First-principles data

Calculations on a Na-for-Zn substitution adjacent to a S-for-O substitution (Na_Zn–S_O) in wurtzite zinc oxide (space group P63mc) with PBE0 (remark: Na_Zn–S_O(+5) can rearrange into a lower defect; the host may rearrange around Na_Zn–S_O(+5); Na_Zn–S_O(+5) may not be converged) yield a transition level (+5/+3) above Ev of 0.98 eV.
Calculations on Cu1 La1 O3 (space group R-3c) with r²SCAN yield a formation energy from the elements of -2.27 eV atom⁻¹.
With r²SCAN, we obtain for the (100) surface of UPS (space group P4/nmm) (ending in half a plane of UPS over UPS) a displacement of surface phosphorus atoms away from the middle of the slab of -0.30 Å, a displacement of surface uranium atoms away from the middle of the slab of -0.15 Å and a displacement of surface sulfur atoms away from the middle of the slab of 0.03 Å.
Calculations on the (100) surface of spinel MnFe2O4 (space group Fd-3m) (ending in half a plane of Mn over 2 O, from the bulk band edges) with HSE06 yield an ionisation energy of 5.41 eV.
Calculations on the (001) surface of SrY2O4 (space group Cmcm) (ending in SrO over O, from the bulk band edges) with HSE06 yield an ionisation energy of 5.45 eV.
With r2SCAN+rVV10 with HSE06 band edges, we obtain for a S antisite on the Hg site (S_Hg) in Hg3 S4 Zn1 (space group P-43m) a no. of unpaired electrons for defect charge +2 of 0.00, a no. of unpaired electrons for defect charge +1 of 1 and a no. of unpaired electrons for defect charge 0 of 0.00.
With r²SCAN, we obtain for the (100) surface of Mn3Co3Ga2 (space group Pmmm) (ending in MnCoGa2 over Mn2Co2 and, on the other side, ending in Mn2Co2 over MnCoGa2) a mean E_surf of 1.92 J/m^2 and an isotropic part of the mean tensile surface stress of 1.9 N/m.
With r2SCAN with HSE06 band edges, we obtain for interstitial H (H_i) in H-lanthanum borate (in the growth environment that most promotes this defect) an E_form (EF at midgap) of 1.51 eV.
Calculations on the (311) O6 Re1 Sr2 Yb1 surface (space group Fm-3m) (Yb-terminated, with O beneath and, on the other side, O-terminated, with SrO2 beneath) with r²SCAN yield a mean E_surf of 1.30 J/m^2 and an isotropic part of the mean tensile surface stress of 0.5 N/m.
With r2SCAN+rVV10 with HSE06 band edges, we obtain for an As antisite on the Al site (As_Al) in Al3 As5 Ba3 (space group R-3c) (36f (0.03, 0.48, 0.05), growth conditions giving the lowest defect formation energy) a defect formation energy at the valence band maximum (q = +2) of 0.65 eV, a defect formation energy at the valence band maximum (q = +1) of 0.81 eV, a defect formation energy at the valence band maximum (q = 0) of 0.98 eV, a defect formation energy at the valence band maximum (q = -1) of 2.21 eV and a defect formation energy at the valence band maximum (q = -2) of 3.51 eV.
With HSE06, we obtain for the (001) surface of K2Na(NH2)3 (space group P42/m) (ending in half a plane of K over 2 H, from the bulk band edges) an electron affinity of 1.11 eV.
With HSE06, we obtain for interstitial H in rock-salt BaSe (space group Fm-3m) a transition level (+1/-1) above Ev of 1.75 eV and a transition level (+1/-1) below Ec of 1.06 eV.
With r2SCAN with HSE06 band edges, we obtain for an Al antisite on the Zn site (Al_Zn) in Al1 Cu1 S4 Zn2 (space group I-42m) a transition level (+1/-1) above Ev of 2.91 eV and a transition level (+1/-1) below Ec of 0.17 eV.
With HSE06, we obtain for vacancy-assisted diffusion of substitutional In on Y sites in bixbyite yttrium oxide (space group Ia-3) (charge state -3) a 3D migration barrier of 2.48 eV and an energy of the highest saddle point for an impurity jump of 2.08 eV.
With r²SCAN, we obtain for a neutral Ge vacancy in Ge3Si (space group P-4m2) (site 1a at 0 0 0, Ge-rich) a formation energy of 3.16 eV.
Calculations on a Br-for-S substitution (Br_S) in barium hexathiohypodiphosphate (Ba2P2S6) (space group P21/c) (atomic position 4e: 0.31, 0.53, 0.25) with r2SCAN+rVV10 with HSE06 band edges yield a ZPL position for electron capture by a center of charge +1 of 2.17 eV, a Franck–Condon relaxation energy on electron trapping by the +1 charge state of 1.12 eV, an average vibrational quantum for electron capture by a centre of charge +1 of 26 meV, a lower bound on the Huang–Rhys factor S for electron capture in charge state +1 of 42.3, a classical NMP barrier (e⁻ capture, initial charge state +1) of 0.25 eV and a peak emission energy Eem for electron capture at charge +1 (if radiative) of 1.05 eV.
With r2SCAN+rVV10, we obtain for At2 Sn1 Y2 (space group R-3m) an E_exfol of 14.4 meV Å⁻², an exfoliation energy of 48 meV per atom and an ionization potential (IP) of the isolated layer of 4.15 eV.
With HSE06, we obtain for the (110) surface of SnSiS3 (space group P21/c) (ending in Sn over 3 S, from the bulk band edges) an electron affinity of 3.54 eV.
With r²SCAN, we obtain for the (100) surface of A15 Nb3Ga (space group Pm-3n) (ending in half a plane of Nb over Nb2Ga) a displacement of surface niobium atoms away from the middle of the slab of -0.11 Å.
Calculations on the (100) As3 Be2 P1 Sn2 surface (space group C2) (terminated by half a layer of As, with BeSn beneath, from the bulk band edges) with r²SCAN yield an electron affinity of 4.25 eV.
Calculations on Zr on La's site next to interstitial H in hexagonal La2O3 (space group P-3m1) with r²SCAN yield a binding energy Eb for Zr_La^+1 + H_i^+1 -> (Zr_La–H_i)^+2 (positive if bound) of 0.38 eV, a binding energy Eb for Zr_La^+1 + H_i^-1 -> (Zr_La–H_i)^0 (positive if bound) of 0.30 eV and a binding energy Eb for Zr_La^-1 + H_i^-1 -> (Zr_La–H_i)^-2 (positive if bound) of 0.20 eV.
With r2SCAN+rVV10, we obtain for the (101) surface of C16H20CoN14S2 (space group P-1) (ending in S over H, half a plane of H4N2, 2 C, C2HN and H) a local magnetic moment of the topmost Co atoms of 2.55 μB.
Calculations on the (010) Ba3 O4 Sr1 surface (space group Cmmm) (Ba2O2-terminated, with BaSrO2 beneath, from the bulk band edges) with HSE06 yield an ionisation energy of 3.41 eV.
With r²SCAN, we obtain for the (100) surface of SrCo2GeN (space group Cmcm) (ending in SrCo2GeN over SrCo2GeN) an electron work function of 3.71 eV.